| formula | symmetry | case | functional | remark | result |
|---|---|---|---|---|---|
| Mg3AlGaS6 | R3m | - | BLYP | doubtful: the gap is so narrow that the bands may be inverted | m_h* (harmonic average over directions) 0.627 mₑ |
| FeSi-type PdAl | - | under +2.25% shear between [110] and [001] | MACE-MPA-0 (machine-learned potential) | - | lowest ω_opt(Γ) (< 0 if imaginary) 103.8 cm⁻¹ |
| Sc6In4AlGa | I4/mmm | - | PBEsol | - | enthalpy of formation -0.51 eV atom⁻¹ |
| Cr2Co | Fd-3m | -0.5% (111) biaxial strain | r2SCAN | - | lowest ω_opt(Γ) (< 0 if imaginary) 140.7 cm⁻¹ |
| Cd2HgZnS4 | P3m1 | - | PBEsol | - | m_h* (harmonic average over directions) 0.239 mₑ; modulus of rigidity (Hill average) 19.26 GPa; polycrystalline Young's modulus (Hill) 52.47 GPa; elastic constant C11 87.13 GPa; elastic constant C12 51.11 GPa |
| Li2RbPSe4 | I-42m | - | PBEsol | - | static dielectric constant ε_0 8.0 |
| VGe2 | I4/mmm | under +3.6% shear between [001] and [110] | HSE06 | - | density of states within about 0.2 eV of the Fermi energy 0.328 states/eV per atom; mean Fermi speed 6.328 10⁵ m/s; elastic strain energy 9.203 meV atom⁻¹; τ 5.806 GPa |
| LiBiS2 | R-3m | -1.5% biaxial strain in the (0001) plane | PBEsol on HSE06 bands + spin-orbit coupling | - | directionally averaged electron mobility at 300 K 72.75 cm² V⁻¹ s⁻¹; μ_n (∥ strain plane, avg., 300 K) 96.47 cm² V⁻¹ s⁻¹; electron mobility perpendicular to the strained plane at 300 K 25.30 cm² V⁻¹ s⁻¹; directionally averaged hole mobility at 300 K 27.09 cm² V⁻¹ s⁻¹; μ_h (strain-plane average, 300 K) 20.06 cm² V⁻¹ s⁻¹; hole mobility μ_⊥ at 300 K (perpendicular to the strain plane) 41.14 cm² V⁻¹ s⁻¹ |
| Zr2VAl3 | R-3m | -2.4% axial strain in the [0001] direction | MS2 | - | density of states within about 0.2 eV of the Fermi energy 0.771 states/eV per atom; spin polarization near the Fermi level -9.05 %; maximum spin magnetic moment on a single atom 1.027 μ_B |
| ScAgTe2 | P-42_1m | - | PBEsol | without LO-TO splitting | highest phonon wavenumber at q = 0 (without LO–TO splitting) 201 cm⁻¹ |
| SrRuNiO6 | P312 | - | PBEsol | - | transverse elastic wave velocity in the polycrystal 2.469 km s⁻¹; θ_D from elastic constants 354.2 K |
| Cs3BrI2 | P-3m1 | - | PBEsol+D3(BJ) | - | mean atomic volume 49.4 Å³ per atom |